ZrO$_{2}$ (polar orthorhombic Pca2₁) doped with Y on 6.25% of the cation sublattice and charge-balanced by vacancies on 1.56% of O sites, clamped to the polar phase's (111) plane at +1% biaxial strain, in its own lowest orientation, one quasi-random Zr30Y2O63 cell by r2SCAN+rVV10 (remark: not checked against measurements) => shortest axis of the pseudocubic unit cell 5.097 Å, middle pseudocubic lattice parameter 5.131 Å, longest pseudocubic lattice parameter 5.298 Å
amorphous SiO$_{2}$ with 4.1 OH/nm², reaction O-H* + Mo(cht)(CO)3 → O-Mo(CO)3(cht·H)* (Mo(cht)(CO)3 = tricarbonyl(cycloheptatriene)molybdenum) at a full inhibitor layer of butylphosphonic acid (bound by BuPO3H2 + OH* → PC4H10O3* + H2O; 3.4 per nm²), less one molecule per cell,, 1.45 nm² cell, gas at 10 Pa by transition-state theory on r2SCAN+rVV10 (remark: not checked against measurements; one patch of a glass that a learned potential made; the slab has a lower form; with estimated vibrations) => log10(ν / s⁻¹) of the reaction out of the adsorbed state at 250 °C 12.6, lg(k/s⁻¹) for the reaction starting from the adsorbed state, 250 °C 1.9
iridium [Fm$\bar{3}$m], unsupported nanowire of diameter 1.68 nm with its axis along [100], made, 60 atoms per repeat, 300 K, current along the wire by r2SCAN (remark: not checked against measurements; the k-mesh may miscount a channel) => ballistic conductance G$_{b}$ with E$_{F}$ shifted by -0.2 eV 26.3 G₀, ballistic conductance G$_{b}$ with E$_{F}$ shifted by -0.1 eV 30.5 G₀, ballistic conductance G$_{b}$ with E$_{F}$ shifted by +0.1 eV 26.6 G₀, ballistic conductance G$_{b}$ with E$_{F}$ shifted by +0.2 eV 32.0 G₀
nitrided SiO2 on Si(001), Si atom (bonded to 3 O at 1.60 to 1.63 Å and 1 Se at 2.22 Å; bonded to the added Se; 2.2 Å into the amorphous SiO2 from the interface) at an N dangling bond (backed by two Si) with Se in place of the N (charge 0; 2.1 Å into the amorphous SiO2 from the interface) in a stack by r2SCAN ΔSCF on HSE06 geometries (remark: atoms' shifts narrowly missed their lab check; one small model of the interface; the frozen core made Si's shifts 12% too large in test molecules) => Si 2p chemical shift relative to the same atom in the absence of the defect -0.06 eV
an O vacancy in a stack of amorphous SiO2 between TaN(001) electrodes with 4.0 more O per nm², 2.2 Å from the electrode's outer plane at interface 1, at a site bonded to 1 Si + 1 Ta, 8.0×10¹³ per cm² by r2SCAN (remark: one site in one model) => number of electrons transferred from the defect to the electrode (Bader) 0.28, shortest Si-Ta distance across the vacancy 3.36 Å
rock-salt AlN with 18.8% Zr substitution and 6.25% compensating cation vacancies (both per cation site), stress-free, one quasi-random Al36Zr9N48 cell by HSE06 on r2SCAN+rVV10 geometries (remark: the same calculation in r2SCAN+rVV10 missed its lab check) => total energy difference with respect to the wurtzite phase 174.8 meV per formula unit
Be + Hf system (two neutral atoms in free space), lowest electronic state found, the interaction energy over the bare nuclei's repulsion by scalar-relativistic r2SCAN (remark: not checked against measurements) => interatomic screening function at 0.15 Å separation 0.311, interatomic screening function at 0.2 Å separation 0.229, interatomic screening function at 0.25 Å separation 0.173, interatomic screening function at 0.3 Å separation 0.135, interatomic screening function at 0.35 Å separation 0.107, interatomic screening function at 0.4 Å separation 0.0856
elemental silicon-I, complex of H in an interstitial position and Fe in an interstitial position, charge 0, spin 3/2, about Cs symmetry, nucleus: Si with 1 H at 1.58 Å, 3 Si at 2.32 to 2.39 Å and 1 Fe at 2.39 Å, 2.39 Å from the atom with the most spin by HSE06 (remark: the isotropic part lacks core polarization) => Fermi-contact hyperfine coupling a for silicon-29 -8.30 MHz, ²⁹Si anisotropic hyperfine parameter b (with A∥ = a + 2b) -1.84 MHz